[PBEsol] InSe (indium selenide), 2D sheet: electron affinity = 4.36 eV
[PBEsol] ZrSnS2Se2, 2D sheet, under an in-plane biaxial strain of +1%: electron affinity = 6.26 eV
[TPSS] PdSeO3, 2D sheet: electron affinity = 3.99 eV
[HSE06@PBE] BN, 2D sheet: electron affinity = 0.98 eV
[HSE06@PBE] Sb4Se3Te3, 2D sheet: electron affinity = 4.66 eV
[PBE+U] Cr4S3OBr4, sheet, +2% biaxial strain in its plane: electron affinity = 5.47 eV
[HSE06] MgH2O2, 2D sheet: electron affinity = 1.09 eV
[PBE] Ti2N2ClBr, 2D sheet (remark: doubtful): electron affinity = 5.74 eV
[PBEsol] Mo3S5Te, sheet (remark: doubtful): electron affinity = 3.66 eV
[PBE] H2ZnO2, 2D sheet: electron affinity = 1.55 eV
[PBEsol] SnPtSe4, sheet: electron affinity = 4.66 eV
[PBE0@PBE] Bi2STe2, 2D sheet (remark: doubtful): electron affinity = 4.46 eV
[LDA] WS2, sheet, +4.5% uniaxial strain along a shortest lattice vector, other dimensions held: electron affinity = 4.46 eV
[LDA] Zr2N2ClBr, 2D sheet (remark: doubtful): electron affinity = 4.58 eV
[optB88-vdW] CaH4CdO4, sheet: electron affinity = 1.81 eV
[HSE06@PBE] GaTe, sheet, +1% biaxial strain in its plane: electron affinity = 3.57 eV
[MS2] In2SeS, 2D sheet, under an in-plane biaxial strain of +1.2% (remark: doubtful): electron affinity = 4.47 eV
[LDA] SnZrTiS6 (tin zirconium titanium sulfide), 2D sheet: electron affinity = 6.26 eV
[HSE06@PBE] SnZrF6 (tin zirconium fluoride), 2D sheet, under an in-plane biaxial strain of +0.5%: electron affinity = 1.29 eV
[TPSS] MoSeTe, 2D sheet (remark: doubtful): electron affinity = 4.20 eV
[PBE] As2SeTe2, 2D sheet, constrained to the Sb2SeTe2 lattice: electron affinity = 4.92 eV
[MS2] HfNBr, sheet: electron affinity = 4.07 eV
[PBE+D3(BJ)] Zn2PBr, 2D sheet (remark: doubtful): electron affinity = 3.68 eV
[PBE] LiAlCl4 (lithium aluminum chloride), 2D sheet, constrained to the LiGaCl4 lattice: electron affinity = 3.20 eV
[optB86b-vdW] InGaS2 (indium gallium sulfide), 2D sheet, under an in-plane biaxial strain of +1% (remark: doubtful): electron affinity = 4.86 eV
[PBEsol] InBiNb2S4Se4, 2D sheet (remark: doubtful): electron affinity = 5.32 eV
[WC] BiSbSeTe2, 2D sheet, under an in-plane biaxial strain of +1%: electron affinity = 3.93 eV
[PBE0@PBE] MoO3 (molybdenum oxide), 2D sheet, under an in-plane biaxial strain of +3%: electron affinity = 5.76 eV
[r2SCAN] GeSnSe4, 2D sheet, under an in-plane biaxial strain of +1.6%: electron affinity = 5.73 eV
[PBE] InTe (indium telluride), 2D sheet: electron affinity = 4.03 eV
[HSE06] TiO2 (titanium oxide), 2D sheet: electron affinity = 4.93 eV
[PBEsol] GeP, 2D sheet: electron affinity = 4.04 eV